[r2SCAN] rutile-type OsO₂: formation energy per atom = -1.05 eV atom⁻¹ [expt.: formation enthalpy -70.4 kcal/mol, or -1.02 eV/atom (298 K)]